DFT results

PET-OMat-S (machine-learned potential) predicts that hexagonal Sc4As3Te (P6_3/mmc) has a shear modulus (Hill average) of 47.89 GPa, a Young's modulus (Hill average) of 119.0 GPa, an elastic constant C11 of 134.5 GPa, an elastic constant C12 of 44.89 GPa, an elastic constant C13 of 53.51 GPa and an elastic constant C33 of 121.5 GPa. PET-OMAD-S (machine-learned potential) predicts that rhombohedral TiCuAl2 (R-3m) has a shear modulus (Hill average) of 46.93 GPa, a Young's modulus (Hill average) of 122.2 GPa, an elastic constant C11 of 142.4 GPa, an elastic constant C12 of 83.89 GPa, an elastic constant C13 of 62.69 GPa and an elastic constant C33 of 228.9 GPa. HISS predicts that a (11-20)-oriented surface of rhombohedral YSiO (R-3m) (7.5 Å film) has an electron affinity of 3.56 eV. HSE06 predicts that rhombohedral La2YSc (R3m) has a density of states within about 0.2 eV of the Fermi level of 1.241 states/eV per atom and a mean Fermi velocity of 2.579 10⁵ m/s.